W<sub>3</sub>NbS<sub>2</sub>Se<sub>6</sub> (Imm2, no. 44), Se<sub>S</sub><sup>×</sup> defect, 24-atom simulation cell; rVV10; electronic DOS in a window of about ±0.4 eV centered on the Fermi energy: 0.369 states/eV per atom